According to hybrid DFT (HSE06), the Li-In pair (Li_Ga–In_Ga) in alpha-gallium mononitride (charge -1, spin 1/2, about Cs symmetry, nucleus: Ga with 4 N at 1.93 to 1.96 Å, 1.94 Å from the atom with the most spin, mean of 2 alike) has a ⁶⁹Ga nuclear quadrupole coupling eQV_zz/h of 15.5 MHz, a η of 0.32, a N↑ − N↓ in the atom's Voronoi cell of -0.005 electrons, an atomic s spin population ρs (PAW sphere) of -0.005 electrons, a site-projected net spin of p character (PAW sphere) of -0.010 electrons and a d contribution to the site's PAW-sphere spin magnetisation of 0.008 electrons.
At the hybrid DFT (HSE06) level, Ge-for-Si substitution near the SiO₂/Si₃N₄ interface (d = 0.9 Å from interface 2 into a-SiO₂, first shell 1 N / 3 O) (remark: one site in one model; shallow levels aren't counted) shows an equilibrium charge state for EF = E_VBM of a-Si₃N₄ of 0.00 e and a defect charge state with the Fermi level at the conduction band edge of amorphous Si₃N₄ of -2 e.
At the B2GP-PLYP-D3(BJ)//ωB97X-D3(BJ) level, the gas-phase dissociative ionization e⁻ + Co(acac)(C2H4) → Co(C2H4) + acac⁺ (rearranged) + 2 e⁻ (acac: acetylacetonato) (remark: not checked against measurements; spin-contaminated; a ground state's spin is unsure) shows a thermochemical threshold Eth(0 K) of 13.23 eV.
According to DFT (r2SCAN), an extra H atom in amorphous Ta50C25N25 (in one cell, at the most stable site, with nearby atoms Ta 1.91, Ta 2.01, Ta 2.02 Å away, without zero-point energy) (remark: not checked against measurements; a learned potential made the glass) has a solution energy E_sol at the lowest-energy site (per atom, referenced to H₂ gas) of -0.60 eV.
At the optB88-vdW//rev-vdW-DF2 level, SiH₄(ads) → SiH₃(ads) + H(ads) on MoSi₂(112) (tetragonal, Si termination, Cl precoverage 4.8 nm⁻²) (slab cell with a surface area of 1.24 nm²) (remark: the same calculation in rev-vdW-DF2 missed its lab check on clean surfaces' barriers; the saddle has no imaginary mode on a rigid slab) shows an activation energy from the adsorbed reactant of 0.40 eV and a transition-state energy relative to that on the clean surface, both referenced to the gas phase of -0.16 eV.
At the TASK on r2SCAN+rVV10 geometries level, a shorted capacitor of wurtzite Al0.67Sc0.33N (0001) on Pt(111) and under W-ended WN(0001) (8 cation planes thick, ordered alloy with zigzag chains of the rarer cation, fcc Pt and NiAs-type WN strained to fit the film, abrupt single-domain model, polarized toward the top interface) (remark: not checked against measurements) shows an internal electric field along the film normal (positive along the polarization) of -2.3 MV/cm.
At the rev-vdW-DF2 level, a 2-atom Nb cluster on monolayer WS2 (lowest form found, unreacted with the surface) (remark: the same calculation in r2SCAN+rVV10 missed its lab check) shows an energy per atom above the bulk-metal reference of 3.55 eV.
According to DFT (r2SCAN), solute Sb atoms in cubic nickel monoaluminide [Pm-3m, cubic] (chemical-potential range limited by precipitation of the pure elements or by vacancies forming spontaneously, without other compounds as competing phases) (remark: this method missed its lab check; may not be converged with the cell's size; this route is in doubt) has an activation energy for Ni-vacancy-mediated diffusion at equilibrium under Ni-rich conditions, referenced to the most stable site of 6.33 eV and an activation energy for Ni-vacancy-mediated diffusion at equilibrium under Al-rich conditions, referenced to the most stable site of 3.16 eV.
According to harmonic transition-state theory on RPBE//rev-vdW-DF2, the reaction Ru(EtCp)2* → Ru(EtCp)* + (EtCp)* on Ru(10-15) precovered with 5.9 NH per nm² (slab cell with a surface area of 1.69 nm²) (remark: the barrier may be too high, as the path starts above the reactants' lowest state; the layer rearranges into a higher form than its reference, and a lower one may exist; the search may have missed a lower arrangement of the layer; may be too fast, as any rise to the separated fragments isn't counted) has a log₁₀ of the reaction probability per gas-surface collision at 300 °C, without blocking by the layer of -23.9.
At the ωB97M-V//ωB97X-D3(BJ) level, gaseous Zr(NEt2)2 (name: bis(diethylamido)zirconium) (remark: a ground state's spin is unsure; spin-contaminated) shows a Zr 4d contribution to the hole orbital after ionisation without geometry relaxation of 47 % and a hole-orbital weight outside the occupied free-atom shells (vertical ionization) of 4 %.
According to r2SCAN+rVV10, yttrium-doped HfO₂ in the polar Pca2_1 phase, Y on 6.25% of cation sites with compensating V_O on 1.56% of O sites (uniform switching through the tetragonal structure, (111) film, ε_biax = +1%, one quasirandom Hf₃₀Y₂O₆₃ cell) (remark: this method missed its lab check; the tetragonal structure is distorted; real films switch at far lower fields) has an intrinsic coercive field from the maximum slope of the switching path, forward of 14.4 MV/cm and an Ec,int from the path's maximum slope, backward direction of 12.4 MV/cm.
According to DFT (r2SCAN), an O atom (bonded to 2 Ga and 1 Zn; 2.56 Å from the defect) at interstitial H (charge -1; as H on metal; nearest metals Zn at 1.6 Å, Ga at 2.9 Å, Zn at 3.0 Å, Zn at 3.2 Å and Ga at 3.4 Å) in amorphous ternary oxide containing gallium and zinc in a mole ratio of 1 to 2 (remark: not checked against measurements; a learned potential made the glass; usually not the lowest form at this charge; without the cell's charged background, about 0.2 eV higher per unit of positive charge; with the core hole its sign may differ) has an initial-state O 1s core-level shift (CLS) from the mean O binding energy in the defect-free film of -0.06 eV and an initial-state oxygen 1s core-electron binding energy minus that of the same atom without the defect of -0.19 eV.
According to HSE06 on r2SCAN geometries, an O atom (bonded to 2 Ga and 1 Zn; to 3 Ga and 1 Zn without the defect; 2.84 Å from the defect) at interstitial H (charge -1; as a hydroxyl; nearest metals Ga at 2.3 Å, Zn at 2.5 Å, Zn at 2.8 Å, Ga at 2.9 Å and In at 2.9 Å) in a-InGaZnO (In:Ga:Zn = 2:3:1) (remark: such values missed their lab check; a learned potential made the glass; it may ionize in a larger cell; metals trap two of the electrons, and in HSE06 such forms are almost never as stable as charge +1) has a ¹⁷O QCC (C_Q) of 3.90 MHz.
At the DFT (PBEsol) level, manganese-doped ZnO, hexagonal BN-like polymorph with planarity enforced, 25% cation-site doping (zero external stress, random alloy modelled by one Zn₃₆Mn₁₂O₄₈ SQS) (remark: not checked against measurements; an electronic state is unsure; a structure has almost no gap, so the k-mesh may be too coarse; sensitive to the k-mesh or electronic state) shows a relative energy (wurtzite phase = 0) of 98.4 meV per formula unit.
At the rev-vdW-DF2 level, the band of the O-H stretch of OH bonded to two Al (the lower in wavenumber of 2 such; one mode per cell) at the reacting site before the step O-H* + Si(nPr)Cl3 → O-Si(nPr)Cl2* + HCl on (0001)-oriented α-Al₂O₃ with a hydroxylated surface (15.3 bridging OH sites/nm²) (1.4 nm² per periodic cell) (remark: such values missed their lab check in r2SCAN+rVV10) shows a harmonic vibrational wavenumber ν̃ of 3672 cm⁻¹.
At the DFT (PBEsol) level, the band of the Si-O stretch of OH bonded to Hf and Si (2 modes per cell) at the reacting site after the step O-H* + HfCl4 → O-HfCl3* + HCl on Si(111), with one OH on each top Si atom (1.2 nm² cell) (remark: an idealized termination; the product may have lower forms) shows an intensity-weighted mean harmonic frequency of 693 cm⁻¹.
According to r2SCAN on HSE06 geometries, the Ti-Mg pair (Ti_Si–Mg_Si) in 4H-carborundum (4H phase, net charge 0, total spin 1, both on silicon k sites, approximate point group C1) (remark: the ground state is unsure) has a total carbon spin population of 1.82 electrons, a total magnesium spin population of 0.09 electrons, a total silicon spin population of 0.05 electrons and a total titanium spin population of 0.04 electrons.
According to rev-vdW-DF2, the band of the O-H stretch of weakly hydrogen-bonded OH bonded to Hf and Si (mixed with the O-H stretch of hydrogen-bonded OH bonded to Si; one mode per cell) at the reacting site after the step O-HfCl3* + glycol → O-HfCl2(OCH2CH2OH)* + HCl (earlier: HfCl4 binds at O-H and loses Cl as HCl) on α-cristobalite SiO2(101) with 4.9 single silanols per nm² (1.6 nm² cell) (remark: not checked against measurements; the product may have lower forms) has an infrared band strength per cell for out-of-plane polarisation of 0.0 km/mol.
According to r2SCAN+rVV10, the etch step (*Ge)2Ge(OH)2 + HF(g) → (*Ge)GeF(OH)2 + *GeH (HF breaking the Ge-Ge back bond; once the site has reacted with 1 H2O) on Ge(111), with one H on each top Ge atom (1.25 nm² cell) has a Ge-F distance at the transition state (a bond that the reaction forms) of 2.04 Å, a Ge-H distance at the transition state (a bond that the reaction forms) of 1.80 Å, a fluorine–hydrogen separation in the transition state for the bond that breaks of 1.15 Å, a TS bond distance of the Ge–Ge bond cleaved in the reaction of 3.15 Å and a lower limit on the imaginary-mode frequency νi at the saddle point of 660 cm⁻¹.
According to r2SCAN+rVV10, OH adsorbed on β-Si3N4(0001) with 6.0 Si-H and 6.0 NH per nm² (coverage 0.67 per nm², intact) (remark: at best metastable, as a reacted form is lower in r2SCAN+rVV10; a bond of the surface opens) has a slab deformation energy of 3.51 eV, an E(adsorbate in adsorbed geometry) − E(relaxed free adsorbate) of 0.02 eV, an E_int between the deformed adsorbate and surface of -4.82 eV, a change in nonlocal dispersion energy on adsorption of -0.13 eV, a zero-point vibrational energy difference upon adsorption of 0.12 eV and a highest harmonic vibrational frequency of the adsorbate of 3000 cm⁻¹.
According to LAK on r2SCAN geometries, anatase TiO₂ (I41/amd) doped with Ce on 3.12% of the Ti sites (9.1×10²⁰ cm⁻³) (non-SOC calculation, ordered array of neutral impurities, host at its undoped r2SCAN lattice constants) (remark: not checked against measurements) has a conduction electron group velocity as a fraction of the undoped band's at the filling level for one electron per dopant atom, corrected for folding by the dopant superlattice of 0.81, a Bloch spectral weight of the unfolded CB where EF would lie if each dopant donated one electron of 75 %, a proportion of conduction-band wavefunction weight on Ce sites at EF assuming one electron per dopant of 14 % and a pre-doping CB weight on the replaced atom at EF for 1 e⁻ per dopant of 3.0 %.
According to r2SCAN+rVV10, a single Al atom adsorbed on monolayer MoSe₂ has a shortest adatom–Se bond length at the saddle point of the hop with the lowest activation energy of 2.62 Å, an elevation above the unadsorbed surface's outermost atom at the activated state of the easiest hop of 1.94 Å, an atoms-in-molecules (AIM) charge at the saddle point of the minimum-barrier hop of 0.86 e and an unsigned Hirshfeld spin moment of the adatom in the transition state for the easiest hop of 0.06 μ_B.
According to HSE06-D3(BJ)//r2SCAN+rVV10, the etch step (*C)3CH + HCl(g) → (*C)2CHCl + *CH (HCl breaking the C-C back bond) on diamond(111), with one H on each top C atom (0.88 nm² cell) (remark: its k-points omit Γ, so the gap may be too wide) has a computed initial thin-slab band gap including surface states of 3.75 eV, an energy of the highest occupied state of the initial slab, referenced to vacuum of -4.41 eV and a lowest unoccupied orbital energy of the initial slab on the absolute vacuum scale of -0.66 eV.
At the rev-vdW-DF2 level, the reaction RhCl₃* → RhCl₂* + Cl* on Si-terminated MnP-type RhSi(011) (axes b < a < c) precovered with 8.2 I per nm² (slab cell with a surface area of 1.58 nm²) (remark: the saddle has no imaginary mode on a rigid slab) shows a Rh-Cl bond length in the transition state (breaking bond) of 2.85 Å, a Bader charge on the adsorbate in the transition state (net) of -1.59 e and a ZPE correction to the forward barrier of -0.02 eV.